r²SCAN+rVV10 gives the reaction SbH3(g) → SbH2* + H* (dissociative adsorption) at two top atoms that face each other across a trough (bare Si and bare Si) on otherwise H-covered Si(110) (1.25 nm² cell) a new Sb-Si bond length in the product of 2.62 angstrom and a new H-Si bond length in the product of 1.49 angstrom.